Calculated properties

Q: What does ωB97X-D3(BJ) give for the gas-phase ligand exchange ZrHCl3 + AlH3 → ZrH2Cl2 + AlH2Cl?
A: The length of the reacting Zr–Cl bond in the first reactant is 2.31 angstrom, the Mayer bond order of the first reactant's reacting zirconium–chlorine bond is 1.11, the Hirshfeld stockholder charge of the first reactant's zirconium atom is 0.64 e, the length of the reacting Al–H bond in the second reactant is 1.59 angstrom, the Mayer bond order (MBO) of the reactive Al–H bond in the second reactant is 0.95 and the Hirshfeld charge of the aluminum atom in the second reactant is 0.49 e.

Q: What does ωB97X-D3(BJ) give for the pre-reactive complex for the protonolysis reaction ZrCl4 + CH3CH2OH → Zr(CH3CH2O)Cl3 + HCl in the gas phase (spin-zero state)?
A: The r_Zr–Cl (bond cleaved in the reaction) is 2.37 angstrom, the Mayer bond order of the Zr–Cl bond broken in the reaction is 0.97, the r_H–O (bond cleaved in the reaction) is 0.97 angstrom, the Mayer bond order of the H–O bond broken in the reaction is 0.94, the distance between the Zr and O atoms that become bonded in the reaction is 2.30 angstrom and the Mayer bond order of the Zr–O bond formed in the reaction is 0.29.